compound & symmetry & method & first-shell As bond distance (max.) [Å] \\
\hline
FeAs2 & Pnnm & PBEsol & 2.507 \\